DFT results

crystal; symmetry; theory; remark; result
Pm3Os2O10; C2/m; DFT (r2SCAN); 4f levels left out; computed band gap 0.0 eV
BaAg2CrS4; I222; r2SCAN with spin–orbit coupling; -; "orbital moments (spins along c, Ag) 0.005 μB; orbital moments (spins along c, Cr) -0.022 μB; orbital moments (spins along a, Ag) 0.002 μB; orbital moments (spins along a, Cr) -0.019 μB"
NaAlTe2; I4/mcm; r2SCAN+rVV10 shifted to the HSE06 gap; -; "refractive index at long wavelengths 2.62; electronic permittivity 6.88; refractive index at 589 nm 2.86; birefringence at long wavelengths 0.210; birefringence at 589 nm 0.262; onset of direct absorption at 1 per μm 2.99 eV"
BiP5O14; Pnma; r2SCAN shifted to the HSE06 gap; -; "refractive index at 589 nm (along a) 1.68; refractive index at 589 nm (along b) 1.68; refractive index at 589 nm (along c) 1.69"
NH5FeP3O10; C2/c; r2SCAN+U; -; "largest spin moment within a sphere 4.09 μB; mean spin splitting in the top 1 eV of filled states 0.024 eV; mean spin splitting in the bottom 1 eV of empty states 0.005 eV; best other order less best altermagnet 1.6 meV per magnetic atom"
MnCo4Ga3; R-3m; DFT (r2SCAN); metallic, and in good metals electrons carry most of the heat; "bulk over shear modulus 2.13; longitudinal sound speed 5.56 km/s; transverse sound speed 2.98 km/s; mean sound speed 3.33 km/s; Debye temperature 437 K; minimum lattice thermal conductivity 1.2 W/(m K)"
CaLaAsTe; R3m; r2SCAN+rVV10; -; "nearest neighbours (La–As) 3.00 Å; nearest neighbours (Ca–As) 3.05 Å; nearest neighbours (Ca–Te) 3.20 Å"
MoAs; P-6m2; DFT (r2SCAN); -; resistivity times mean free path along worst axis 14.1 ×10⁻¹⁶ Ω m²
ThB12H12; Cc; DFT (r2SCAN); -; "elastic constant (C11) 17.9 GPa; elastic constant (C12) 7.9 GPa; elastic constant (C13) 11.3 GPa; elastic constant (C22) 27.2 GPa; elastic constant (C23) 3.2 GPa; elastic constant (C33) 44.0 GPa"
Y2FePt4Si3; P-4m2; DFT (r2SCAN); -; resistivity times mean free path along worst axis 346 ×10⁻¹⁶ Ω m²
K3CuO2; P41212; r2SCAN shifted to the HSE06 gap; -; "refractive index at 589 nm (across c) 1.81; refractive index at 589 nm (along c) 1.78"
Pd4CuGa; Cmmm; DFT (r2SCAN); -; resistivity times mean free path along worst axis 15.1 ×10⁻¹⁶ Ω m²